Formula & Space group & Functional & Calculated VBM–CBM gap [eV] \\
\hline
SnGeSe2 & P4/mmm & rev-vdW-DF2 & 0.00 \\